[GW (G₀W₀@r²SCAN)] Cd8 S6 Se1 Te1 (Pm), using the Hg₈S₆TeSe cell parameters: calculated minimum direct band gap = 1.844 eV
[r2SCAN] Ag2MgGeS2Se2 (Fmm2): E_form = -0.6 eV/atom
[PET-OMat-S (machine-learned potential)] C3 Ga4 (R3̄m), (0001) in-plane biaxial strain of +0.8%: min. optical phonon freq. at Γ (imag. as negative) = 88.67 cm^-1
[PET-MAD-S 1.6+D3(BJ) (machine-learned potential)] Ga2 Li2 Se3 Te1 (C2): average volume per atom = 24 Å^3/atom
[r2SCAN] Ag1 Br1 I2 Sr1 (C2): ⟨dNN⟩ (Sr site, 8-fold coordination) = 3.485 angstrom
[B3LYP] Al1 Cs1 Se3 (Cc), (001) in-plane biaxial strain of +0.8%: min. optical phonon freq. at Γ (imag. as negative) = 17.30 cm^-1
[LDA+U] B2 Fe1 O6 Y1 (R3̄) (remark: not the ground state): net spin moment = 0.5 μB per atom
[MACE-MPA-0 (machine-learned potential)] Au2 Ti1 (I4/mmm), (100) in-plane biaxial strain of -2.4% (remark: without LO-TO splitting): maximum zone-center phonon frequency (no LO-TO splitting) = 208 cm^-1
[rev-vdW-DF2] N (P6₃/mmc), +1.5% axial strain in the [112̄0] direction: min. optical phonon freq. at Γ (imag. as negative) = -49.73 cm^-1
[PBEsol] SnSiGe2 (Pmm2), -0.8% uniaxial strain along [100]: total energy per atom referenced to zero strain = 0.487 meV atom⁻¹, longitudinal stress in uniaxial tension (+) or compression (−) = -0.824 GPa
[PBEsol] Cd1 Li2 S4 Sn1 (I4̄2m): CBM effective mass = 0.24 m_e
[rVV10] Cl2 F2 Nb1 (P2/c), pressurized to 4.5 GPa: min. optical phonon freq. at Γ (imag. as negative) = 69.83 cm^-1
[HSE06] Ga1 Ni1 Pt1 Sc1 (P6̄m2): average volume per atom = 16 Å^3/atom
[PET-MAD-S 1.6 (machine-learned potential)] In3Ga2AsSb4 (R3m): average volume per atom = 31 Å^3/atom
[PBEsol] Al4 As1 P2 Sb1 (R3m), (0001) in-plane biaxial strain of -1.5% (remark: without LO-TO splitting): maximum zone-center phonon frequency (no LO-TO splitting) = 432 cm^-1
[PBEsol+D3] Li1 N1 S1 Sr2 (P4/mmm): shear modulus (VRH average) = 44.12 GPa, isotropic Young's modulus in the Voigt–Reuss–Hill (VRH) scheme = 107.3 GPa, elastic tensor component C11 = 162.5 GPa, elastic tensor component C12 = 32.47 GPa, elastic tensor component C13 = 17.30 GPa, elastic tensor component C33 = 117.8 GPa
[r2SCAN] Bi1 Nb2 Rh2 Sb1 (P4̄m2) (remark: doubtful): net spin moment = 0.3 μB per atom
[r2SCAN] B2 Ba1 Si1 Te6 (P1), using the BaB₂SiSe₆ cell parameters (remark: without LO-TO splitting): maximum zone-center phonon frequency (no LO-TO splitting) = 639 cm^-1
[HSE06] CrB-type VB, (100) in-plane biaxial strain of +1.2%: min. optical phonon freq. at Γ (imag. as negative) = 261.6 cm^-1
[PET-OMat-S (machine-learned potential)] Gd2Ni2Si5Ge (Amm2): average volume per atom = 16 Å^3/atom
[PBEsol] weberite-type La₃TaO₇ (Cmcm), -3% axial strain in the [010] direction: ε(0) = 41
[PET-OMat-S (machine-learned potential)] Cs2HfCl6 (Fm-3m): min. optical phonon freq. at Γ (imag. as negative) = 35.09 cm^-1
[HSE06] Hf3Ni (P4/mmm): D(E) averaged from about 0.2 eV below to about 0.2 eV above EF = 0.885 states/eV per atom, average Fermi velocity = 3.090 10⁵ m/s, shear modulus (VRH average) = 49.64 GPa, isotropic Young's modulus in the Voigt–Reuss–Hill (VRH) scheme = 130.9 GPa, elastic tensor component C11 = 218.4 GPa, elastic tensor component C12 = 59.81 GPa
[LDA] Ge2 Pb1 Sn1 Te6 (P312): average volume per atom = 30 Å^3/atom